Task: estimate the r2SCAN+rVV10 + SOC result for a single sulfur vacancy in a freestanding 2H-WS2 monolayer at a biaxial tensile strain of 2% (remark: such values missed their lab check).
Answer: transition level above valence band (0/-1) 1.50 eV, transition level below conduction band (0/-1) -0.07 eV and transition level relative to the vacuum level (0/-1) -4.29 eV